We ran PBEsol+SOC on Sn8Pt3Pd (Pm-3m) (remark: doubtful) and found that its DOS within ~0.4 eV of E_F is 0.420 states/eV per atom. When Pt9MnSc2 (I4/mmm) is calculated with PBEsol (remark: not the ground state), the DOS within ~0.4 eV of E_F is 0.756 states/eV per atom, the spin polarization near the Fermi level is 22.77 % and the largest single-site spin moment (m_max) is 3.805 μB.